Simulation summary

Within transition-state theory on HSE06-D3(BJ)//r²SCAN+rVV10, the reaction O-Mg(C5H5)* + NH3 → O-Mg(NH2)* + CpH (co-reactant's ligand exchange; following O-H* + MgCp2 → O-Mg(C5H5)* + CpH; the grafted Mg is bonded to one O and one OH of the surface) on hydroxylated α-cristobalite SiO2(101) with 4.9 single silanols per nm² (1.63 nm² cell) (remark: r2SCAN+rVV10 missed its lab check on barriers) is found to have a decadic logarithm of the rate per available site in 1/s, from the gas phase over the barrier, at 1 Torr and 200 °C of -1.2, a decadic logarithm of the rate per available site in 1/s, from the gas phase over the barrier, at 1 Torr and 300 °C of -0.6, a decadic logarithm of the rate per available site in 1/s, from the gas phase over the barrier, at 1 Torr and 400 °C of -0.2, a lg(k/s⁻¹), adsorbed state → TS, at 100 °C of -4.7, a lg(k/s⁻¹), adsorbed state → TS, at 200 °C of -1.0 and a lg(k/s⁻¹), adsorbed state → TS, at 300 °C of 1.4.
The etch step (*Ge)SiF3 + HF(g) → *GeH + SiF4(g) (HF breaking the last Si-Ge back bond; once the site has reacted with 2 HF) on Si0.5Ge0.5(100)-2×1 capped with one H per dimer atom (at a site where one Si atom starts bonded to F at 1.58, F at 1.59, F at 1.59, Ge at 2.37 Å, 1.22 nm² cell) was studied in transition-state theory on HSE06-D3(BJ)//r²SCAN+rVV10 (remark: r2SCAN+rVV10 missed its lab check on barriers; one random arrangement of the alloy), where its log10 of the rate in s⁻¹ at which a free site reacts over the barrier with the gas at 1 Torr, 25 °C equals -19.3, its log10 of the rate in s⁻¹ at which a free site reacts over the barrier with the gas at 1 Torr, 250 °C equals -9.9, its log10 of the rate in s⁻¹ at which a free site reacts over the barrier with the gas at 1 Torr, 600 °C equals -4.8, its log10 of the rate coefficient in s⁻¹ for crossing the activation barrier from the adsorbed state, 25 °C equals -13.2 and its log10 of the rate coefficient in s⁻¹ for crossing the activation barrier from the adsorbed state, 250 °C equals -2.5.
The reaction SiH4(g) → SiH3* + H* (dissociative adsorption) at the two atoms of one dimer (bare Ge and bare Ge) on clean Si0.75Ge0.25(001)-2×1, strained to the lattice of Si (−1.0%) (2.36 nm² cell) was studied in transition-state theory on rev-vdW-DF2//r²SCAN+rVV10 (remark: r2SCAN+rVV10 missed its lab check on barriers; one random arrangement of the alloy), where its decadic logarithm of the rate per available site in 1/s, from the gas phase over the barrier, at 1 Torr and 400 °C equals 0.1, its decadic logarithm of the rate per available site in 1/s, from the gas phase over the barrier, at 1 Torr and 600 °C equals 0.9, its decadic logarithm of the rate per available site in 1/s, from the gas phase over the barrier, at 1 Torr and 800 °C equals 1.4, its decadic logarithm of the rate per available site in 1/s, from the gas phase over the barrier, at 1 Torr and 1000 °C equals 1.8, its lg(k/s⁻¹), adsorbed state → TS, at 400 °C equals 7.3 and its lg(k/s⁻¹), adsorbed state → TS, at 600 °C equals 8.4.
Within transition-state theory on r²SCAN+rVV10, the reaction SiHCl(g) + H* → SiH2Cl* (insertion in a surface bond) at a surface Si atom at a step's edge on H/Si(001)-(2×1) with unrebonded SB-type steps (4.73 nm² cell) (remark: not checked against measurements) is found to have a decadic logarithm of the rate per available site in 1/s, from the gas phase over the barrier, at 1 Torr and 800 °C of 4.2, a decadic logarithm of the rate per available site in 1/s, from the gas phase over the barrier, at 1 Torr and 1000 °C of 3.8, a lg(k/s⁻¹), adsorbed state → TS, at 400 °C of 11.5, a lg(k/s⁻¹), adsorbed state → TS, at 600 °C of 11.8, a lg(k/s⁻¹), adsorbed state → TS, at 800 °C of 11.9 and a lg(k/s⁻¹), adsorbed state → TS, at 1000 °C of 12.0.